DFT results

| formula | symmetry | system | functional | remark | result |
|---|---|---|---|---|---|
| CdGa4P4S | Cm | Hg substituting for Ga (site 2 of 4), 1 in 12 | WC | doubtful: it includes the strain energy of another functional's geometry | substitution energy 1.84 eV |
| tetragonal CsKS | P4/nmm | (100) slab, slab thickness = 10.1 Å | r2SCAN meta-GGA | - | γ$_{surf}$ 0.25 J m-2 |
| orthorhombic In$_4$GaAl$_2$P$_7$ | Imm2 | Ga$_{Al}$[0] (site 1 of 2), 28-atom supercell | HSE06 hybrid DFT | - | calculated max. energy gap near E$_F$ 1.911 eV; calculated gap between the highest occupied and lowest unoccupied levels 1.911 eV |
| KScSe2 | P-3m1 | - | LAK | - | calculated direct gap E$_g$,dir 2.341 eV |
| tetragonal Cs$_4$KCuO$_2$Se | P4/mmm | - | r2SCAN meta-GGA | - | unit-cell parameter a 5.944 Å; lattice parameter c 8.771 Å |
| VIr8Ni2 | C2/m | (100) surface, 6.5 Å film | r2SCAN meta-GGA | - | γ$_{surf}$ 2.74 J m-2 |
| monoclinic CuAuF$_5$ | C2/c | Li$_{Cu}$, 1/4 substitution | rVV10 | - | calculated max. energy gap near E$_F$ 0.691 eV; calculated gap between the highest occupied and lowest unoccupied levels 0.000 eV |
| monoclinic CdSnAsSb | Cc | (010) slab, slab thickness = 17.9 Å | PET-MAD-S 1.6+D3(BJ) (machine-learned potential) | - | γ$_{surf}$ 0.62 J m-2 |
| orthorhombic TiNb$_2$Si$_6$ | C222 | (001) slab, slab thickness = 13.1 Å | PET-OMat-S (machine-learned potential) | - | γ$_{surf}$ 1.87 J m-2 |
| orthorhombic Rb$_2$MgHF$_3$ | Immm | (100) slab, slab thickness = 8.1 Å | DFT-LDA | - | electron affinity 0.93 eV |
| monoclinic Sc$_4$Sb$_2$PS | P2/m | Sc$_{Sb}$[0] (site 1 of 2), 32-atom supercell | r2SCAN+SOC | - | DOS near E$_F$ (about ±0.4 eV) 0.530 states/eV per atom |
| trigonal Mg$_4$Rh$_2$Ag$_3$ | P$\bar{3}$m1 | (10$\bar{1}$0) slab, slab thickness = 7.7 Å | DFT (PBEsol) | - | γ$_{surf}$ 1.52 J m-2 |
| CsCuBi2S4 | Cmcm | Cl substituting for S (next to 2 Cu), 6.25% Cl | r2SCAN+rVV10 | - | calculated max. energy gap near E$_F$ 0.659 eV; calculated gap between the highest occupied and lowest unoccupied levels 0.000 eV |
| orthorhombic GaAl$_2$B$_2$N$_5$ | Imm2 | - | mTASK | doubtful | reciprocal of the direction-averaged inverse hole effective mass 0.669 m_0 |
| orthorhombic InAsO$_4$ | Cmcm | Vac$_{In}$[0], 36-atom supercell | rMS-RPBEl | - | calculated max. energy gap near E$_F$ 1.641 eV; calculated gap between the highest occupied and lowest unoccupied levels 0.211 eV |
| trigonal Pb$_6$STe$_5$ | P$\bar{3}$m1 | (10$\bar{1}$0) slab, slab thickness = 11.7 Å | DFT (PBEsol) | - | γ$_{surf}$ 0.43 J m-2 |
| cubic LaCrF$_6$ | Fm$\bar{3}$m | (001) slab, slab thickness = 12.6 Å | DFT (PBEsol) | - | maximum spin magnetic moment on a single atom 2.480 μ_B |
| full-Heusler Co$_2$FeSi | - | - | PBEsol+DMFT | - | largest persistent d-electron local moment in the paramagnet 2.514 μ_B; maximum instantaneous local moment of a d shell 2.721 μ_B |
| tetragonal Zr$_4$IrGa | I422 | - | DFT (PBEsol) | - | minimum optical phonon frequency ω$_{min}$ at the Γ point (imaginary modes negative) 68.62 cm^-1 |
| Ta2W5 | R-3m | (0001) surface, 6.4 Å film | HSE06 hybrid DFT | - | DOS near E$_F$ (about ±0.2 eV) 0.721 states/eV per atom |
| NbVI6 | P-31m | neutral V interstitial, 24-atom cell, from the pure elements | HSE06+D3(BJ) | doubtful: it includes the strain energy of another functional's geometry | E$_f$ -1.50 eV |
| ScZrS | P4/nmm | (100) surface, 9.0 Å film | SG4 | - | DOS near E$_F$ (about ±0.2 eV) 0.929 states/eV per atom |
| monoclinic NaCoNi$_2$O$_6$ | C2/m | (010) slab, slab thickness = 12.5 Å | HSE06 hybrid DFT | - | electron affinity 4.73 eV |
| YPt5Al2 | I4/mmm | (100) surface, 6.1 Å film | r2SCAN+SOC | doubtful: it includes the strain energy of another functional's geometry | γ$_{surf}$ 1.83 J m-2 |
| tetragonal V$_8$Au | I4/mmm | (101) slab, slab thickness = 8.7 Å | r2SCAN meta-GGA | - | E$_{vac}$ − E$_F$ 3.72 eV |
| orthorhombic Hg$_2$Zn$_3$S$_5$ | Imm2 | (100) slab, slab thickness = 3.9 Å | DFT (PBEsol) | - | ionization potential (IP) 5.91 eV |
| BaGaSnH | P3m1 | (11-20) surface, 11.3 Å film | HISS+SOC | - | calculated direct gap E$_g$,dir 1.014 eV |
| tetragonal Na$_4$InBr$_5$ | I4/m | (100) slab, slab thickness = 9.6 Å | HSE06 hybrid DFT | - | γ$_{surf}$ 0.13 J m-2 |
| hexagonal LaNbSi$_3$ | P6$_3$/mmc | Nb$_{i}$[0], 30 atoms per supercell, pure elements as reference | PET-OMAD-S (machine-learned potential) | - | E$_f$ 3.47 eV |
| rock-salt InAs | Fm$\bar{3}$m | - | DFT (PBEsol) | - | DOS near E$_F$ (about ±0.2 eV) 0.558 states/eV per atom; average Fermi velocity 8.608 10⁵ m/s |
| VOF | P41212 | (001) surface, 7.6 Å film | DFT (PBEsol) | - | calculated energy gap 0.00 eV |
| CoNiCuSi | F-43m | - | r2SCAN+rVV10 | - | DOS near E$_F$ (about ±0.4 eV) 0.508 states/eV per atom; DOS spin polarization near E$_F$ -17.04 %; maximum spin magnetic moment on a single atom 1.111 μ_B |